Calculated properties

With r2SCAN+U, we obtain for MnZrV₂O₆ (manganese zirconium vanadium oxide) [P1] a band-gap shift per unit pressure of -12.3 meV/GPa, a calculated band gap volume deformation potential of 2.26 eV, a calculated dE_g^dir/d ln V of 2.03 eV, a logarithmic derivative of the magnetic moment with respect to volume of 0.18 and a modulus of hydrostatic compression of 183 GPa.
Calculations on ordered Hg₀.₅Cd₀.₅Te [P4̄m2] with r2SCAN+rVV10 yield a band-gap shift per unit pressure of 63.1 meV/GPa, a calculated band gap volume deformation potential of -2.71 eV, a calculated dE_g^dir/d ln V of -2.71 eV and a modulus of hydrostatic compression of 43.0 GPa.